crystal & space group & system & functional & remark & A$_{iso}$(¹⁷⁷Hf) [MHz] & ¹⁷⁷Hf anisotropic hyperfine parameter b (A∥ = a + 2b) [MHz] \\
\hline
monoclinic hafnium dioxide & P2$_1$/c & Zr–N complex ($\mathrm{Zr_{Hf}}$–$\mathrm{N_{i}}$), charge 0, spin 1/2, about C1 symmetry, nucleus: Hf with 7 O at 2.07 to 2.29 Å and 1 N at 2.21 Å, 2.21 Å from the atom with the most spin & DD-PBE0 on HSE06 geometries & this charge is never the stable one; the isotropic part lacks core polarization & -11.7 & -0.20 \\